Ag5Sb (space group No. 12) was studied in DFT-r2SCAN, where its absorptive part of the interband relative permittivity at 3 eV equals 7.9 and its absorptive part of the interband relative permittivity at 5 eV equals 4.4.

Sr3Sb4S9 (space group No. 33) was studied in r2SCAN+rVV10, where its NN Sb–S separation equals 2.43 Å and its NN Sr–S separation equals 3.01 Å.

Within r2SCAN+U, KPu(PO4)2 (space group C2/m) is found to have an abs(m_spin) on Pu (SOC) of 2.65 μ_B and a net spin magnetic moment including spin–orbit interaction of 2.85 μB per formula unit.

NaCu2HgCl6 (space group No. 15) was studied in r2SCAN+U+rVV10, where its computed electronic band gap Eg with SOC included equals 0.00 eV.

Within r2SCAN+U+rVV10, HfVCl6 (space group No. 163) is found to have a me* of 6.20 mₑ.

Ti4Ir2Pd3 (space group No. 12) was studied in DFT-r2SCAN, where its net spin magnetic moment including spin–orbit interaction equals 1.45 μB per formula unit.

NbRuAs (space group No. 62) was studied in DFT-r2SCAN, where its Ru NQCC (absolute value) equals 12.9 MHz, its highest nuclear quadrupole resonance frequency of ruthenium equals 3.75 MHz, its main component Vzz of the EFG tensor at As equals 1.69 ×10²¹ V/m², its asymmetry parameter of the electric field gradient at As equals 0.59, its As NQCC (absolute value) equals 12.7 MHz and its highest nuclear quadrupole resonance frequency of arsenic equals 6.71 MHz.

NaTlRuCl6 (space group C2) was studied in r2SCAN+rVV10, where its splitting between the top valence band and the next same-spin band equals 0.02 eV.

K4TlI5 (space group No. 87) was studied in r2SCAN shifted to the HSE06 gap+SOC, where its long-wavelength refractive index equals 1.87, its high-frequency dielectric constant ε∞ equals 3.49, its index of refraction n for 589 nm light equals 1.95, its birefringence Δn at long wavelengths equals 0.031, its optical anisotropy Δn (589 nm) equals 0.055 and its constringence equals 15.

C4H12AuN (space group No. 129) was studied in r2SCAN+SOC, where its valence-band spin splitting equals 0.00 meV, its linear spin-splitting coefficient for holes equals 0.00 eV Å, its SOC-induced conduction-band spin splitting equals 0.00 meV and its spin-splitting coefficient α for conduction electrons equals 0.00 eV Å.

Within DFT-r2SCAN, ScZrCoRu (space group P4mm) is found to have a ρλ product along the least favorable axis of 17.4 ×10⁻¹⁶ Ω m² and a current spin polarisation P of -4 %.

CeMg (space group No. 123) was studied in DFT-r2SCAN, where its main component Vzz of the EFG tensor at Mg equals -0.09 ×10²¹ V/m², its asymmetry parameter of the electric field gradient at Mg equals 0.00, its Mg NQCC (absolute value) equals 0.429 MHz and its highest nuclear quadrupole resonance frequency of magnesium equals 0.129 MHz.

Cs2Np2VSe6 (space group No. 12) was studied in r2SCAN+rVV10, where its average Bader charge of Cs equals 0.80 e, its average Bader charge of Np equals 1.88 e, its average Bader charge of V equals 1.31 e and its average Bader charge of Se equals -1.11 e.

LiYbNb2O6F (space group No. 119) was studied in DFT-r2SCAN, where its CIE L* equals 37, its a* (CIELAB colour) equals 0.00, its colour coordinate b* equals -4 and its chroma in the CIE L*a*b* colour space equals 4.

Within DFT-r2SCAN, Hf3AlB8 (space group P6/mmm) is found to have an electronic density of states at the Fermi level N(EF) of 0.13 per eV per atom.

La2Pd5Ga (space group No. 107) was studied in DFT-r2SCAN, where its lanthanum 5d density of states at the Fermi energy per eV per lanthanum atom equals 0.22, its lanthanum 4f density of states at the Fermi energy per eV per lanthanum atom equals 0.044, its palladium 4d density of states at the Fermi energy per eV per palladium atom equals 0.15, its gallium 4s density of states at the Fermi energy per eV per gallium atom equals 0.036 and its gallium 4p density of states at the Fermi energy per eV per gallium atom equals 0.66.